reaction 5 Ti(N(CH3)2)4(g) + 3 SiH4(g) → Ti5Si3(s) + 20 CH3NCH2(g) + 16 H2(g); RPBE//rev-vdW-DF2 (remark: this method missed its lab check, putting depositions too far uphill); ZPE-uncorrected reaction energy (electronic energies only) 21.69 eV; Gibbs free energy change at 200 °C for gaseous reactants and products each at 1 bar -0.14 eV; Gibbs free energy change at 300 °C for gaseous reactants and products each at 1 bar -3.95 eV; Gibbs free energy change at 400 °C for gaseous reactants and products each at 1 bar -7.81 eV
the reaction W(CH3)6(g) + 3/4 (CH3)3CNH2(g) → W(s) + 3 CH3CH2CH3(g) + 3/4 NH3(g); RPBE//rev-vdW-DF2 (remark: this method missed its lab check, putting depositions too far uphill); ZPE-uncorrected reaction energy (electronic energies only) -5.50 eV; Gibbs free energy change at 200 °C for gaseous reactants and products each at 1 bar -6.61 eV; Gibbs free energy change at 300 °C for gaseous reactants and products each at 1 bar -6.87 eV; Gibbs free energy change at 400 °C for gaseous reactants and products each at 1 bar -7.12 eV
reaction Ir(CH2CHCH2)3(g) → Ir(s) + 3 CH2CCH2(g) + 3/2 H2(g); r2SCAN+rVV10//rev-vdW-DF2 (remark: this method missed its lab check, putting depositions too far uphill); ZPE-uncorrected reaction energy (electronic energies only) 3.78 eV; Gibbs free energy change at 200 °C for gaseous reactants and products each at 1 bar 0.56 eV; Gibbs free energy change at 300 °C for gaseous reactants and products each at 1 bar 0.01 eV; Gibbs free energy change at 400 °C for gaseous reactants and products each at 1 bar -0.55 eV
reaction Pt(CH3)2(CO)2(g) + chd(g) → Pt(s) + C6H6(g) + 2 CO(g) + 2 CH4(g), chd: 1,3-cyclohexadiene; rev-vdW-DF2 (remark: this method missed its lab check, putting depositions too far uphill); ZPE-uncorrected reaction energy (electronic energies only) -0.97 eV; Gibbs free energy change at 200 °C for gaseous reactants and products each at 1 bar -2.85 eV; Gibbs free energy change at 300 °C for gaseous reactants and products each at 1 bar -3.21 eV; Gibbs free energy change at 400 °C for gaseous reactants and products each at 1 bar -3.56 eV
reaction 2 Mo(N(CH3)2)4(g) + 8/3 (CH3)3CNH2(g) → Mo2N(s) + 8/3 CH3C(CH2)CH3(g) + 8 HN(CH3)2(g) + 5/6 N2(g); r2SCAN+rVV10//rev-vdW-DF2 (remark: this method missed its lab check, putting depositions too far uphill); ZPE-uncorrected reaction energy (electronic energies only) 0.02 eV; Gibbs free energy change at 200 °C for gaseous reactants and products each at 1 bar -5.45 eV; Gibbs free energy change at 300 °C for gaseous reactants and products each at 1 bar -6.52 eV; Gibbs free energy change at 400 °C for gaseous reactants and products each at 1 bar -7.57 eV
reaction MoF5(g) + 13 SiHCl3(g) → MoSi2(s) + 27/4 SiCl4(g) + 4 SiCl3F(g) + 1/4 SiF4(g) + 13/2 H2(g); RPBE//rev-vdW-DF2 (remark: this method missed its lab check, putting depositions too far uphill); ZPE-uncorrected reaction energy (electronic energies only) -5.48 eV; Gibbs free energy change at 200 °C for gaseous reactants and products each at 1 bar -6.46 eV; Gibbs free energy change at 300 °C for gaseous reactants and products each at 1 bar -6.62 eV; Gibbs free energy change at 400 °C for gaseous reactants and products each at 1 bar -6.78 eV
reaction 1/2 [CoCl2]2(g) + Si2Cl6(g) → Co(s) + 2 SiCl4(g); optB88-vdW//rev-vdW-DF2 (remark: this method missed its lab check, putting depositions too far uphill); ZPE-uncorrected reaction energy (electronic energies only) -2.14 eV; Gibbs free energy change at 200 °C for gaseous reactants and products each at 1 bar -2.20 eV; Gibbs free energy change at 300 °C for gaseous reactants and products each at 1 bar -2.20 eV; Gibbs free energy change at 400 °C for gaseous reactants and products each at 1 bar -2.21 eV
reaction TiF4(g) + Si2Cl6(g) + 5 H2(g) → TiSi2(s) + 6 HCl(g) + 4 HF(g); rev-vdW-DF2 (remark: this method missed its lab check, putting depositions too far uphill); ZPE-uncorrected reaction energy (electronic energies only) 8.37 eV; Gibbs free energy change at 200 °C for gaseous reactants and products each at 1 bar 6.46 eV; Gibbs free energy change at 300 °C for gaseous reactants and products each at 1 bar 6.02 eV; Gibbs free energy change at 400 °C for gaseous reactants and products each at 1 bar 5.58 eV
the reaction 5 MoO2Br2(g) + 18 SiH3N(CH3)2(g) → Mo5Si3(s) + 18 HN(CH3)2(g) + 5 SiBr2(g) + 10 SiO(g) + 18 H2(g); r2SCAN+rVV10//rev-vdW-DF2 (remark: this method missed its lab check, putting depositions too far uphill); ZPE-uncorrected reaction energy (electronic energies only) 20.96 eV; Gibbs free energy change at 200 °C for gaseous reactants and products each at 1 bar 3.86 eV; Gibbs free energy change at 300 °C for gaseous reactants and products each at 1 bar 0.32 eV; Gibbs free energy change at 400 °C for gaseous reactants and products each at 1 bar -3.19 eV
reaction TaI5(g) + NH3(g) → TaN(s) + 3/2 H2(g) + 5/2 I2(g); optB88-vdW//rev-vdW-DF2 (remark: this method missed its lab check, putting depositions too far uphill); ZPE-uncorrected reaction energy (electronic energies only) 1.70 eV; Gibbs free energy change at 200 °C for gaseous reactants and products each at 1 bar 0.35 eV; Gibbs free energy change at 300 °C for gaseous reactants and products each at 1 bar 0.14 eV; Gibbs free energy change at 400 °C for gaseous reactants and products each at 1 bar -0.06 eV
reaction 1/2 [ScBr3]2(g) + 7/2 Si2Cl6(g) → ScSi(s) + 3 SiBrCl3(g) + 3 SiCl4(g); RPBE//rev-vdW-DF2 (remark: this method missed its lab check, putting depositions too far uphill); ZPE-uncorrected reaction energy (electronic energies only) 1.23 eV; Gibbs free energy change at 200 °C for gaseous reactants and products each at 1 bar 0.07 eV; Gibbs free energy change at 300 °C for gaseous reactants and products each at 1 bar -0.14 eV; Gibbs free energy change at 400 °C for gaseous reactants and products each at 1 bar -0.35 eV
reaction Rh(CH2CHCH2)3(g) + Al(CH3)3(g) → RhAl(s) + 5/2 CH3CHCH2(g) + 9/4 C2H4(g); rev-vdW-DF2 (remark: this method missed its lab check, putting depositions too far uphill); ZPE-uncorrected reaction energy (electronic energies only) -2.21 eV; Gibbs free energy change at 200 °C for gaseous reactants and products each at 1 bar -4.17 eV; Gibbs free energy change at 300 °C for gaseous reactants and products each at 1 bar -4.56 eV; Gibbs free energy change at 400 °C for gaseous reactants and products each at 1 bar -4.95 eV
reaction ZrCpCl3(g) + 35/2 Al(CH3)3(g) → ZrAl3(s) + 23/2 AlCp(g) + 3 AlCl(g) + 105/2 H2(g); r2SCAN+rVV10//rev-vdW-DF2 (remark: this method missed its lab check, putting depositions too far uphill); ZPE-uncorrected reaction energy (electronic energies only) 50.32 eV; Gibbs free energy change at 200 °C for gaseous reactants and products each at 1 bar 20.39 eV; Gibbs free energy change at 300 °C for gaseous reactants and products each at 1 bar 15.88 eV; Gibbs free energy change at 400 °C for gaseous reactants and products each at 1 bar 11.30 eV
reaction Ru(Me-amd)2(CO)2(g) + 4 H2O(g) → Ru(s) + 4 HCN(g) + 6 CO(g) + 11 H2(g), Me-amd: N,N'-dimethylacetamidinate; RPBE//rev-vdW-DF2 (remark: this method missed its lab check, putting depositions too far uphill); ZPE-uncorrected reaction energy (electronic energies only) 13.87 eV; Gibbs free energy change at 200 °C for gaseous reactants and products each at 1 bar 0.72 eV; Gibbs free energy change at 300 °C for gaseous reactants and products each at 1 bar -1.43 eV; Gibbs free energy change at 400 °C for gaseous reactants and products each at 1 bar -3.60 eV
reaction 2 MoCp2Cl2(g) + 10 N2H4(g) → Mo(s) + MoCl4(g) + 20 HCN(g) + 20 H2(g); r2SCAN+rVV10//rev-vdW-DF2 (remark: this method missed its lab check, putting depositions too far uphill); ZPE-uncorrected reaction energy (electronic energies only) 26.07 eV; Gibbs free energy change at 200 °C for gaseous reactants and products each at 1 bar 0.17 eV; Gibbs free energy change at 300 °C for gaseous reactants and products each at 1 bar -4.01 eV; Gibbs free energy change at 400 °C for gaseous reactants and products each at 1 bar -8.26 eV
reaction Rh(Me-amd)(CO)2(g) + AlH3(N(CH3)3)(g) → Rh(s) + AlH2(Me-amd)(g) + N(CH3)3(g) + 2 CO(g) + 1/2 H2(g), Me-amd: N,N'-dimethylacetamidinate; RPBE//rev-vdW-DF2 (remark: this method missed its lab check, putting depositions too far uphill); ZPE-uncorrected reaction energy (electronic energies only) 0.40 eV; Gibbs free energy change at 200 °C for gaseous reactants and products each at 1 bar -1.41 eV; Gibbs free energy change at 300 °C for gaseous reactants and products each at 1 bar -1.75 eV; Gibbs free energy change at 400 °C for gaseous reactants and products each at 1 bar -2.09 eV